Compound  Space group  System  Theory  Remark  Result
Ti₂IrGe₂  P4/mnc, no. 128  -  optB88-vdW  -  density of states within about 0.4 eV of the Fermi energy 0.700 states/eV per atom
Sc₃Se  I-4, no. 82  -  DFT-PBEsol  -  formation energy per atom -0.82 eV per atom
ramsdellite TiO₂  -  Rh_Ti center, 1 out of 8  DFT-HSE06  doubtful: it includes the strain energy of another functional's geometry  substitutional energy 7.78 eV
Sc5Bi4Te  I4/m  neutral Sc vacancy (next to 5 Bi and 1 Te), 30-atom cell, from the pure elements  N12  doubtful: it includes the strain energy of another functional's geometry  formation energy E_f 1.80 eV
Pd₄Ag  Immm, no. 71  (110) surface plane, 9.0 Å thin film  HISS  -  vacuum work function 5.18 eV
Sr₃YPd₈  Cm, no. 8  v_Pd⁰ center (site 1 of 4), 36-site supercell  DFT-HSE06  -  density of states within about 0.4 eV of the Fermi energy 0.341 states/eV per atom
Hf₃S₂Se₂Te₂  C2, no. 5  two-dimensional structure, 2-layer-thick film  rev-vdW-DF2  -  E_vac − E_CBM 5.17 eV
K₂CaBr₄  C2/m, no. 12  -  DFT-PBEsol  -  calculated band gap Eg 4.20 eV
CsBeCl₃  C2/m, no. 12  -  DFT-HSE06  -  separation of the closest pair of atoms 1.978 Å
Ag₂SnSTe₂  Cmc2₁, no. 36  (100) surface plane, 19.9 Å thin film  r²SCAN+D3(BJ)  -  E_surf 0.24 J m⁻²
CaMg₂Cu₄  -  (100) thin film, thickness: approx. 8 Å, indexing: ordered cell, substitution: Ag for outermost Cu  DFT-PBEsol  -  calculated band gap Eg 0.00 eV
In₂Ga₂Se₃Te  Pm, no. 6  -  rVV10  -  lowest zone-centre optic mode frequency (negative when imaginary) 17.16 cm^-1
Sc₂Te₃  R-3c, no. 167  -  SCAN+rVV10  doubtful: it includes the strain energy of another functional's geometry  formation energy per atom -1.32 eV per atom
Fe₁₃Ge₃  Pm-3m, no. 221  -  v2-sregTM  -  density of states within about 0.4 eV of the Fermi energy 0.835 states/eV per atom; DOS spin polarization near EF -31.75 %; maximum local spin moment 2.571 μB
Mn₂CoAl  F-43m, no. 216  Sb_Al center, 1 out of 8  DFT-r2SCAN  doubtful  substitutional energy 0.91 eV
Y₃In₃ZrTe₈  R-3m, no. 166  Zr_In⁰ center, 30-site supercell  MS0  doubtful: the moment doesn't fit the electron count, so bands are partly filled on this k-mesh  total spin magnetic moment of the cell 1.946 μB; maximum local spin moment 1.139 μB